| crystal | symmetry | case | functional | remark | result |
|---|---|---|---|---|---|
| tetragonal BaMg6Sn2 | P4/mmm | neutral V_Sn center, 36-atom cell, from the pure elements | PET-OMAD-S (machine-learned potential) | - | E_form 1.38 eV |
| Te | Pm-3m | (001) surface, 16.2 Å film | HSE06 | - | DOS near E_F (about ±0.2 eV) 0.566 states/eV per atom |
| L12 CoPt3 | - | (111)-oriented surface, 4.4 Å film | optB88-vdW | - | magnetic moment 0.74 μ_B/atom |
| tetragonal RuAl2 | I4/mmm | Hg_Al center, 25% Hg | r²SCAN | - | length of lattice vector a 3.121 Å; unit-cell edge length c 9.194 Å; average distance from the dopant site to its 14 nearest neighbors 2.902 Å; volume change per atom 8.790 % |
| triclinic Ag7Al | P-1 | neutral B_i center, 24-atom cell | LDA | - | DOS near E_F (about ±0.4 eV) 0.259 states/eV per atom |
| Ni3P | Cmcm | (001) surface, 9.9 Å film | HSE06 | - | work function φ 4.25 eV |
| Ba2CdB2O6 | - | film, in (100) orientation,, about 8 Å thick, with Ca for the outermost Ba | PBEsol | - | electron affinity (EA) 2.92 eV |
| rhombohedral MgHf2C | R3m | - | PET-MAD-S 1.6 (machine-learned potential) | - | lowest optical-branch frequency at the BZ center (negative for an imaginary mode) 105.5 1/cm |
| monoclinic Rb4AuI2Cl | P2/m | S_Cl center, 1 in 4 | WC | doubtful: it includes the strain energy of another functional's geometry | substitutional energy 3.42 eV |
| cubic AuAg3In8 | Pm-3m | (111)-oriented surface, 11.4 Å film | HISS | doubtful: it includes the strain energy of another functional's geometry | surface energy 0.59 J m⁻² |
| MgPt5Ag2 | I4/mmm | (100) surface, 7.9 Å film | vdW-DF3-opt1 | - | DOS near E_F (about ±0.2 eV) 0.864 states/eV per atom |
| tetragonal HfTi2Al4 | I4/mmm | In_Al center, 1 in 16 | r²SCAN | - | DOS near E_F (about ±0.4 eV) 0.667 states/eV per atom |